Task: estimate the BEEF-vdW result for MnFe11Pt4Pd2Ni2 (space group I4mm, No. 107).
Answer: density of states within about 0.4 eV of the Fermi level 0.928 states/eV per atom, spin polarisation near the Fermi level -29.46 % and largest spin moment on one atom 2.918 μB